Simulation summary

compound  symmetry  case  method  remark  result
ordered CdTe₀.₇₅Se₀.₂₅  No. 160  -  GGA-PBEsol  -  DOS near EF (about ±0.2 eV) 0.401 states/eV per atom
NbCo₂  No. 164  -  LAK  -  Fermi-level density of states 0.889 states/eV per atom; average Fermi velocity 3.935 10⁵ m/s; spin polarization near EF -36.11 %; maximum spin magnetic moment on a single atom 1.860 μB
HfTi3Si4  Pmn21  Pmn21 order with 20% unlike pairs  GGA-PBEsol  doubtful: it includes the strain energy of another functional's geometry  E_f -0.8 eV atom⁻¹
In2PSb  P3m1  -  GGA-PBE  -  second-order elastic constant C33 93.04 GPa; second-order elastic constant C44 18.53 GPa